Computed values

With r²SCAN+rVV10, averaged at 300 K, we obtain for Mg₂AsI (space group R-3m) an avg. m_h* of 0.675 m_0.
With r²SCAN+rVV10, averaged at 300 K, we obtain for Sr₃O₂I₂ (space group C2/m) an avg. m_h* of 7.05 m_0.